Computed values

According to transition-state theory on optB88-vdW//r2SCAN+rVV10, the reaction N-H* + Mo(NtBu)2(NMe2)2 → N-Mo(NtBu)2(NMe2)* + HNMe2 (Mo(NtBu)2(NMe2)2 = bis(tert-butylimido)bis(dimethylamido)molybdenum) at a full inhibitor layer of butanal (bound by butanal → C4H8O*; 0.9 per nm²) on amorphous Si₃N₄ surface with 4.3 NH₂ nm⁻² and 4.3 NH nm⁻² (in-plane cell area 1.16 nm², pressure of the gas 10 Pa) (remark: not checked against measurements; its edge-sharing tetrahedra may be unusually reactive; one patch of a glass that a learned potential made; the slab has a lower form; with estimated vibrations) has a log10 of the reverse rate constant in s⁻¹ (250 °C) of 8.2 and a log10 of the reaction probability per collision (250 °C) of -1.9.
At the RPA@PBEsol//r2SCAN+rVV10 level, acetylacetone enol adsorbed on a bare Mo(110) slab (molecular adsorbate, areal density 0.89 nm⁻²) (remark: not checked against measurements) shows an adsorption energy (negative if bound) of -2.30 eV.
According to harmonic transition-state theory on rev-vdW-DF2, the reaction Ru(acac)2(CO)2* → Ru(acac)2(CO)* + CO* on Ru(0001) precovered with 5.0 H per nm² (1.59 nm² cell, acac: acetylacetonate) (remark: this method missed its lab check on clean surfaces' barriers; the search may have missed a lower arrangement of the layer; any barrier to entering the layer is left out; may be too fast, as any rise to the separated fragments isn't counted) has a log10 of the reaction probability per collision from the gas (300 °C, if the layer doesn't block it) of 0.0.
According to r2SCAN+rVV10//rev-vdW-DF2, loss of one F atom from adsorbed AlH₂F to the surface, forming AlH₂* and F*, on Al-terminated Al₃Ta(110) (remark: the same calculation in rev-vdW-DF2 missed its lab check; the top lies below the separated reactants or products) has an activation barrier from the adsorbed reactant of 0.71 eV and an energy of the transition state relative to the gas-phase reactant of -1.62 eV.
At the DFT (LDA) level, tetragonal P42/nmc ZrO₂ with Sr and Ta substituting 3.12% and 6.25% of the cations, respectively (unstressed, disorder represented by a single Zr₂₉Ta₂SrO₆₄ quasirandom cell) (remark: not checked against measurements) shows a mean optical permittivity of 5.57.
At the r2SCAN-D4//ωB97X-D3(BJ) level, the gas-phase DI process e⁻ + CoF(NH₂) → 2e⁻ + CoF⁺ + NH₂ (remark: not checked against measurements; an electronic state is unsure) shows a thermochemical threshold energy at 0 K of 12.38 eV.
According to r2SCAN ΔSCF, an In atom (with a share of the trapped electrons; neighbours O at 2.19, 2.23, 2.35 and 2.36 Å; nearest metal Zn at 2.69 Å; 3.23 Å from the defect) at interstitial H (charge -1; as a hydroxyl; nearest metals Ga at 2.5 Å, In at 2.6 Å, Zn at 2.8 Å, Zn at 2.9 Å and In at 3.1 Å) in InGaZnO₄ in the amorphous phase (remark: not checked against measurements; a learned potential made the glass; it may ionize in a larger cell; metals trap two of the electrons, and in HSE06 such forms are almost never as stable as charge +1; without the cell's charged background, about 0.2 eV higher per unit of positive charge) has a core-level In 3d binding-energy shift (relative to its element's mean in the defect-free film) of -0.54 eV.
At the ωB97M-V//r2SCAN+rVV10 level, the reaction O-H* + Si2H6 → O-SiH3* + SiH4 on amorphous Si2N2O with 1.7 NH2, 3.4 OH and 3.4 NH per nm² (1.18 nm² cell) (remark: not checked against measurements; its edge-sharing tetrahedra may be unusually reactive; one patch of a glass that a learned potential made; the slab has a lower form) shows a reaction energy (from the separated reactants to the adsorbed products) of -1.41 eV, a reaction energy (from the separated reactants to the separated products) of -1.14 eV and a desorption energy of the gaseous product of 0.27 eV.
At the harmonic transition-state theory on rev-vdW-DF2 level, the reaction SiN(CH3)2* → N(CH3)2* + Si* on Si-terminated TaSi2(10-12) (remark: this method missed its lab check on barriers) shows a log10 of the forward rate constant in s⁻¹ (200 °C) of 4.5, a log10 of the forward rate constant in s⁻¹ (300 °C) of 5.9, a log10 of the forward rate constant in s⁻¹ (400 °C) of 6.9 and a log10 of the backward rate constant in s⁻¹ (300 °C, per site at unit coverages) of 5.8.
At the DFT (LDA) level, a 5-layer stack of WS2 in AbA BcB CbC BcB AbA stacking (sites lettered from the bottom, anions in capitals) (remark: not checked against measurements; the LDA lacks long-range dispersion) shows an interlayer binding energy (per interface) of 12.39 meV/Å².
At the ωB97X-D3(BJ) level, the transition state of the gas-phase protolysis Cu(acac)2 + HCOOH → Cu(HCOO)(acac) + Hacac (doublet path; Hacac: acetylacetone (enol), acac: acetylacetonate) shows a magnitude of the imaginary frequency of 41 cm-1, a total Hirshfeld charge on the first reactant's atoms of 0.28 e and a net spin population on the first reactant's atoms of 0.91.
According to DFT (r2SCAN), an O atom (bonded to 3 In and 1 Zn; 3.60 Å from the defect) at interstitial H (charge -1; as a hydroxyl; nearest metals Zn at 2.6 Å, In at 2.6 Å, Zn at 3.0 Å, In at 3.0 Å and In at 3.2 Å) in amorphous In-Ga-Zn oxide (In:Ga:Zn = 5:1:3) (remark: not checked against measurements; a learned potential made the glass; it may ionize in a larger cell; metals trap two of the electrons, and in HSE06 such forms are almost never as stable as charge +1; includes a lasting rearrangement of the glass; without the cell's charged background, about 0.2 eV higher per unit of positive charge; with the core hole its sign may differ) has an initial-state O 1s binding-energy shift (relative to its element's mean in the defect-free film) of -0.21 eV and an initial-state O 1s binding-energy shift (relative to the same atom without the defect) of -0.15 eV.
According to transition-state theory with Eckart tunneling on r2SCAN-D4//ωB97X-D3(BJ) (ωB97X-V for some structures), the gas-phase reaction MoOCl4 + SiH(OSiH3)3 → MoO(Si(OSiH3)3)Cl3 + HCl (second reactant: a molecular model of a hydride; surface modeled: silica) (remark: not checked against measurements) has a log10 of the rate constant in cm³ molecule⁻¹ s⁻¹ (100 °C, high-pressure limit) of -28.9, a log10 of the rate constant in cm³ molecule⁻¹ s⁻¹ (200 °C, high-pressure limit) of -26.0, a log10 of the rate constant in cm³ molecule⁻¹ s⁻¹ (300 °C, high-pressure limit) of -24.0 and a log10 of the rate constant in cm³ molecule⁻¹ s⁻¹ (400 °C, high-pressure limit) of -22.6.
At the LAK on r2SCAN geometries level, a Ga atom (bonded to 4 O; 3.16 Å from the defect) at an O vacancy (charge +2; the missing O was bonded to 2 In and 1 Ga; nearest metals In at 2.1 Å, In at 2.7 Å, Ga at 3.0 Å, Ga at 3.1 Å and Ga at 3.2 Å) in a-InGaO (In:Ga = 1:1) (remark: such values missed their lab check; a learned potential made the glass; includes a lasting rearrangement of the glass) shows a quadrupole coupling C_Q of ⁷¹Ga of 12.4 MHz.
According to r2SCAN+rVV10, the etch step (*O)3SiF + F(g) → (*O)2SiF2 + *O• (F• breaking the Si-O back bond, from the Si side) on α-cristobalite SiO2(101) with 4.9 F per nm² (1.63 nm² cell) has a Bader charge of the reacting O atom at the transition state of -1.67 e, a Bader charge of the reacting Si atom at the transition state of 3.38 e and a Bader charge of the reacting F atom at the transition state of -0.34 e.
According to DFT (r2SCAN), a F_P center in zincblende boron phosphide (q = +1, S = 1/2, F displaced from the lattice site) has a displacement of F from the lattice site of 0.54 Å.
According to r2SCAN+rVV10 on r2SCAN geometries, interstitial Sr in a-SiCN:H with 39 at.% H (charge state q = 0, arithmetic mean over cells) (remark: not checked against measurements; the glass is a bond-switching model; a lower path may be missing) has a barrier to migrate 10 Å from its lowest site of 2.63 eV.
At the DFT (r2SCAN) level, a Cr_Ti center in rhombohedral barium titanate (remark: this charge state isn't settled) shows a distance from the Cr atom to its nearest neighbour, O (charge +2) of 1.69 Å, a displacement of the Cr atom from the lattice site (charge +2) of 0.15 Å, a distance from the Cr atom to its nearest neighbour, O (charge +1) of 1.76 Å, a displacement of the Cr atom from the lattice site (charge +1) of 0.12 Å, a distance from the Cr atom to its nearest neighbour, O (charge -1) of 2.01 Å and a displacement of the Cr atom from the lattice site (charge -1) of 0.10 Å.
According to DFT (r2SCAN), an extra Na atom in amorphous ZrSiO4 (charge +1, mean over cells) (remark: not checked against measurements; a learned potential made the glass) has a barrier to migrate 10 Å from its lowest site of 1.65 eV.
At the ωB97M-V//ωB97X-D3(BJ) level, the gas-phase dissociation Hdmap⁺ → (CH3)2NCH2CHCH3 + OH⁺ (parent molecule: 1-dimethylamino-2-propanol) (remark: not checked against measurements) shows a dissociation energy at 0 K of 9.56 eV.
According to rev-vdW-DF2, the reaction AlCpI* → Al(Cp)* + I* on Al-terminated γ-TiAl(110) has a Al-I distance in the transition state (breaking bond) of 3.33 Å, a magnitude of the transition state's imaginary frequency (rigid slab) of 19 cm-1, a net Bader charge on the adsorbate in the transition state of -0.93 e and a zero-point correction to the forward barrier of 0.00 eV.
According to B2GP-PLYP-D3(BJ)//ωB97X-D3(BJ), the gas-phase dissociative ionization e⁻ + MoEtCl4 → MoCl4 + C2H5⁺ + 2 e⁻ (remark: not checked against measurements) has a thermochemical threshold energy at 0 K of 9.16 eV.
According to HSE06 (partly with r2SCAN force constants) + T-matrix and Boltzmann transport, S on C's site in C (space group Fd-3m) (charge +2, no free-carrier scattering) (remark: the same calculation in r2SCAN missed its lab check on dopants that give free carriers; from a small supercell, whose images affect the defect strongly) has a threshold defect concentration (lowering the lattice thermal conductivity at 300 K by 10%) of 3.1e+18 cm⁻³ and a threshold defect concentration (lowering the lattice thermal conductivity at 300 K by 50%) of 5.7e+19 cm⁻³.
According to DFT (r2SCAN), a Zn atom (bonded to 4 O; 3.32 Å from the defect) at interstitial H (charge -1; as H on metal; nearest metals Zn at 1.7 Å, In at 1.8 Å, Ga at 2.8 Å, In at 3.2 Å and Zn at 3.2 Å) in amorphous In-Ga-Zn oxide (In:Ga:Zn = 1:3:2) (remark: such values missed their lab check; a learned potential made the glass; the structure isn't a minimum in HSE06; usually not the lowest form at this charge; the sign means little, as η is near 1) has a quadrupole coupling C_Q of ⁶⁷Zn of 24.0 MHz and a field-gradient asymmetry η of 0.95.
According to ωB97X-D3(BJ), gaseous SiH2(NEt2) (name: (diethylamido)dihydridosilicon) has a zero-point energy of 4.250 eV.
According to transition-state theory on r2SCAN-D4//PBE0-D3(BJ), the gas-phase reaction Rh(iPr-amd)(C2H4)2 + NH3 → Rh(NH2)(C2H4)2 + HiPr-amd (iPr-amd: N,N'-diisopropylacetamidinato) (remark: not checked against measurements; the saddle lies below the separated products; the barrier from the reactants' complex may be much higher) has a log10 of the rate per molecule in s⁻¹ under 100 Pa of the co-reactant (200 °C) of -2.5, a log10 of the rate per molecule in s⁻¹ under 100 Pa of the co-reactant (300 °C) of -0.4 and a log10 of the rate per molecule in s⁻¹ under 100 Pa of the co-reactant (400 °C) of 1.1.
At the PBE0-D3(BJ)//ωB97X-D3(BJ) level, the reaction WO₂(OH)₂(g) → WO₂(OH)(g) + OH(g) (remark: not checked against measurements) shows a bond dissociation energy at 0 K of 5.05 eV.
According to DFT (r2SCAN), an H on metal at an O vacancy holding one H (charge +1) in amorphous In-Ga-Zn oxide (In:Ga:Zn = 4:1:1) (remark: such values missed their lab check, which had only other elements; a learned potential made the glass; some sites include a lasting rearrangement of the glass) has a size of the quadrupole coupling C_Q of ²H (mean over 12 sites) of 0.043 MHz, a size of the quadrupole coupling C_Q of ²H (lowest of 12 sites) of 0.015 MHz, a size of the quadrupole coupling C_Q of ²H (highest of 12 sites) of 0.077 MHz and a scatter (1σ) of the size of the quadrupole coupling C_Q of ²H (over 12 sites) of 0.020 MHz.
At the LDA + Landauer transport level, the (22-43) twin boundary in WC-type TaN (remark: the same calculation in r2SCAN missed its lab check on pure metals' clean boundaries; sensitive to the cell, as the crystal has few channels; its magnetic state is unsure) shows a specific resistance of one spin channel alone (spin up) of 121 fΩ m² and a specific resistance of one spin channel alone (spin down) of 121 fΩ m².
According to r2SCAN+rVV10, TiO₂ in the rutile structure with Sn occupying 6 of the Ti sites in 8 formula units (stress-free monoclinic Cm structure, one SQS configuration) (remark: not checked against measurements) has a mean bond length of Ti of 1.975 Å, a shortest bond of Ti of 1.920 Å, an effective coordination number of Ti of 5.9, a largest displacement of Ti from its ideal site of 0.06 Å, a mean bond length of Sn of 2.055 Å and a shortest bond of Sn of 2.026 Å.
According to DFT (r2SCAN), wz-AlN with a cation-site Lu concentration of 16.7% ((0001) film, +3% epitaxial strain, one Al₄₀Lu₈N₄₈ SQS supercell) (remark: not checked against measurements) has a static permittivity perpendicular to c (at fixed strain) of 9.20 and a static permittivity along c (at fixed strain) of 11.92.
At the rev-vdW-DF2 level, atomic H on the Si-terminated C54-TiSi2(111) surface (axes a < b < c, 1.5 H atoms/nm², most stable site) (remark: the clean surface is partly reconstructed) shows a largest displacement of a host atom of 0.08 Å and a strain energy of the host lattice of 0.04 eV.